Compound & Symmetry & Theory & Remark & Result & experiment \\
\hline
wurtzite GaP & - & DFT (PBEsol) & - & elastic Debye temperature 429.7 K & GaP (F-43m): Debye temperature 446 K (300 K) \\
SnSi$_3$O$_8$ & P3m1 & DFT (PBEsol) & without LO-TO splitting & highest zone-center phonon frequency 1205 cm⁻¹ & - \\